crystal & space group & system & functional & ⁶⁷Zn quadrupolar coupling constant C$_{Q}$ [MHz] & Voronoi spin population of the atom [electrons] \\
\hline
ZnO & - & ($\mathrm{Ga_{Zn}}$ + $\mathrm{V_{Zn}}$) complex, charge 0, spin 1/2, about C1 symmetry, nucleus: Zn with 4 O at 1.97 to 1.98 Å, 3.55 Å from the atom with the most spin & DD-PBE0 on HSE06 geometries & -1.13 & -0.001 \\
InGaZnO4 & P2/m & Sn on In's site next to a vacancy of In, Ga and Zn ordered in rows, charge -1, spin 1/2, on the In site with 6 O at a mean 2.19 Å and the In site with 6 O at a mean 2.19 Å, about C1 symmetry, nucleus: Zn with 5 O at 1.97 to 2.20 Å, 2.02 Å from the atom with the most spin & PBEsol on HSE06 geometries & -12.3 & 0.041 \\